First-principles data

Formula	Space group	Theory	Result
K₂Hf₃O₆(O₂)	C2/m	HSEsol	volume 16.5 Å³ per atom
ZrSn₂O₆	P3̄1m	HSE	computed band gap 5.02 eV
La₃Co₈	Im3̄m	a learned potential, quasi-harmonic to first order, on a structure that the potential relaxed and DFT didn't	mean linear thermal expansion at 300 K by a learned potential 13.7 10⁻⁶/K; mean linear thermal expansion from 300 to 1000 K by a learned potential 14.1 10⁻⁶/K; mean Grüneisen parameter at 300 K by a learned potential 1.46; thermal pressure coefficient at 300 K by a learned potential 3.56 MPa/K; thermal expansion along a at 300 K by a learned potential 13.7 10⁻⁶/K; thermal expansion along b at 300 K by a learned potential 13.7 10⁻⁶/K
Bi4Ti3O12	Aea2	HSE	formation energy -2.12 eV per atom
InGe₂As(101)	Pmn2₁	r2SCAN+rVV10	surface energy 0.94 J/m²
Li₂GeSe₃	Amm2	r²SCAN	formation energy -0.90 eV per atom
CsXeF₅	Pnma	r2SCAN+rVV10	net magnetic moment 0.00 μB per atom
Cu₃AsO₄	Pmn2₁	r2SCAN+U	computed band gap 0.37 eV